Computed values

Crystal & Theory & Remark & Solute segregation energy from the preferred site in bulk silver (negative for binding) [eV] \\
\hline
S migration along the Σ5 (310)[001] symmetric tilt grain boundary in fcc Ag & RPBE & the same calculation in r2SCAN missed its lab check & -0.51 \\